Computed values

| Compound | Case | Theory | Remark | Thermochemical threshold at 0 K [eV] |
|---|---|---|---|---|
| H-atom loss on electron ionization of gaseous GaH₃(NH₃) (products: GaH₂(NH₃)⁺ + H + 2 e⁻) | - | CCSD(T)//ωB97X-D3(BJ) | not checked against measurements | 9.15 |
| gas-phase dissociative ionization e⁻ + SnMe3(OAc) → SnMe2(OAc) + CH3⁺ + 2 e⁻ | - | r2SCAN-D4//ωB97X-D3(BJ) | not checked against measurements | 12.81 |
| the gas-phase ion-pair formation e⁻ + OsF → Os⁺ + F⁻ + e⁻ | - | CCSD(T)//ωB97X-D3(BJ) | not checked against measurements; includes a large, rough spin-orbit shift | 9.24 |
| the gas-phase dissociative ionization e⁻ + Mo(C4H6)(CO)3 → Mo(C4H6)(CO)2 + CO⁺ + 2 e⁻ | ligand: butadiene | r2SCAN-D4//ωB97X-D3(BJ) | not checked against measurements | 15.96 |
| gas-phase dissociative electron attachment e⁻ + W(NtBu)2 → W(NtBu)⁻ + NtBu | - | r2SCAN-D4//ωB97X-D3(BJ) | not checked against measurements | 4.80 |
| dissociative attachment process e + GeHF → F + GeH⁻ in the gas phase | - | ωB97M-V//ωB97X-D3(BJ) | not checked against measurements | 4.22 |
| gas-phase ion-pair dissociation e⁻ + SiClBr → SiBr⁺ + Cl⁻ + e⁻ | - | r2SCAN-D4//ωB97X-D3(BJ) | not checked against measurements | 8.23 |
| the gas-phase ion-pair formation e⁻ + InMe(tBu) → InMe⁻ + tBu⁺ + e⁻ | - | r2SCAN-D4//ωB97X-D3(BJ) | not checked against measurements | 7.08 |
| gas-phase dissociative electron attachment e⁻ + AlCl2(OtBu) → AlCl(OtBu)⁻ + Cl | - | PBE0-D3(BJ)//ωB97X-D3(BJ) | not checked against measurements | 3.07 |
| the gas-phase dissociative electron attachment e⁻ + Re(OH)2 → Re(OH)⁻ + OH | - | CCSD(T)//ωB97X-D3(BJ) | not checked against measurements; includes a large, rough spin-orbit shift; a ground state's spin is unsure | 3.62 |
| dissociative electron attachment to gas-phase SiH₃(OAc) producing SiH₃⁻ and OAc | - | CCSD(T)//ωB97X-D3(BJ) | not checked against measurements | 3.54 |
| gas-phase dissociative ionization e⁻ + InMe(SiMe3) → In(SiMe3)⁺ + CH3 + 2 e⁻ | - | r2SCAN-D4//ωB97X-D3(BJ) | not checked against measurements | 7.59 |
| the gas-phase dissociative electron attachment e⁻ + InMe2(OH2) → InMe(OH2) + CH3⁻ | - | r2SCAN-D4//ωB97X-D3(BJ) | not checked against measurements | 1.26 |
| gas-phase dissociative electron attachment e⁻ + Zn(Me-amd) → Zn + Me-amd⁻ | Me-amd: N,N'-dimethylacetamidinato | B2GP-PLYP-D3(BJ)//ωB97X-D3(BJ) | not checked against measurements | -0.47 |
| gas-phase dissociative electron attachment e⁻ + P(tBu)Cl2 → P(tBu)Cl⁻ + Cl | - | B2GP-PLYP-D3(BJ)//ωB97X-D3(BJ) | not checked against measurements | 2.20 |
| gas-phase ion-pair dissociation e⁻ + MoFCl → MoF⁺ + Cl⁻ + e⁻ | - | CCSD(T)//ωB97X-D3(BJ) | not checked against measurements | 8.54 |
| the gas-phase dissociative electron attachment e⁻ + MoClBr2 → MoBr2 + Cl⁻ | - | CCSD(T)//ωB97X-D3(BJ) | not checked against measurements | 0.37 |
| the gas-phase dissociative electron attachment e⁻ + nPr → C2H5 + CH2⁻ | parent molecule: propyl radical | CCSD(T)//ωB97X-D3(BJ) | not checked against measurements | 3.51 |
| gas-phase ion-pair dissociation e⁻ + TaCl₅(C₂H₄) → TaCl₄(C₂H₄)⁺ + Cl⁻ + e⁻ | - | PBE0-D3(BJ)//ωB97X-D3(BJ) | not checked against measurements | 7.03 |
| dissociative electron attachment to gas-phase (LiCl)2 yielding LiCl⁻ and LiCl | - | PBE0-D3(BJ)//ωB97X-D3(BJ) | not checked against measurements | 1.50 |
| the gas-phase dissociative ionization e⁻ + RhOCl → RhO⁺ + Cl + 2 e⁻ | - | PBE0-D3(BJ)//ωB97X-D3(BJ) | not checked against measurements | 12.01 |
| gas-phase dissociative ionization e⁻ + Fe(CO)3(CNMe) → Fe(CO)3 + CNMe⁺ + 2 e⁻ | CNMe: methyl isocyanide | PBE0-D3(BJ)//ωB97X-D3(BJ) | not checked against measurements; a ground state's spin is unsure | 12.83 |
| gas-phase ion-pair formation e⁻ + EtPO3H2 → PO(OH)2⁻ + C2H5⁺ + e⁻ | parent molecule: ethylphosphonic acid | r2SCAN-D4//ωB97X-D3(BJ) | not checked against measurements | 9.66 |
| dissociative attachment process e + InBr₂I → I + InBr₂⁻ in the gas phase | - | CCSD(T)//ωB97X-D3(BJ) | not checked against measurements | -0.80 |